Simulation summary

Task: estimate the r2SCAN+rVV10 result for ZrTeSe (P3m1, No. 156).
Answer: density 5.81 g/cm³, energy above competing phases 3 meV/atom and cohesive energy 5.04 eV/atom

Q: What does r2SCAN give for Zr5C4 (R-3m, No. 166)?
A: The density is 6.39 g/cm³, the energy above competing phases is 51 meV/atom, the cohesive energy is 7.45 eV/atom and the states at Fermi level is 0.36 per eV per atom.

Q: What does PBEsol give for Ti2SiC MAX phase?
A: The density is 4.48 g/cm³ and the states at Fermi level is 0.38 per eV per atom.

Q: What does r2SCAN give for KCdAsO4 (R-3)?
A: The density is 4.04 g/cm³, the energy above competing phases is -25 meV/atom and the cohesive energy is 3.91 eV/atom.